DFT results

* amorphous InGaZnO4, Ga atom (bonded to 4 O; 2.61 Å from the defect) at interstitial H (charge -1; as H on metal; nearest metals In at 1.9 Å, In at 2.2 Å, Ga at 2.6 Å, Ga at 2.6 Å and Zn at 2.8 Å): HSE06 on r2SCAN geometries (remark: such values missed their lab check; a learned potential made the glass; usually not the lowest form at this charge) ⁷¹Ga NMR quadrupolar coupling parameter C_Q -15.6 MHz